single Cu adatom on Co(0001) with Zn in a quarter of its top layer by RPBE (remark: the added element's arrangement is assumed) → shortest distance to an Co atom at the most stable adsorption site 2.44 Å, Δz from the clean surface's topmost atom, at the most stable binding site 1.55 Å, Bader charge at the lowest-energy site -0.01 e, magnitude of the Hirshfeld atomic spin population N↑ − N↓ of the adatom at the minimum-energy site 0.10 Bohr magnetons